Calculated properties

At the transition-state theory on r2SCAN+rVV10 level, the reaction Nb-O + HF → Nb-F + H-O of one molecule with one Nb-O bond in Nb2O5 (amorphous) (scission of a representative 1.9 Å bond, with 6 O around the attacked niobium and 3 Nb around the leaving oxygen, whose other bonds lie 106° and 131° from it) (remark: not checked against measurements; a learned potential made the glass; other bonds change too; may be several orders of magnitude too high; the search is unsure in glasses with a metal; the attacked bond doesn't fully break; no tunnelling or back reaction) shows a common logarithm of the rate per bond in s⁻¹ at sorption equilibrium with 1 bar of gas at 25 °C of 2.9.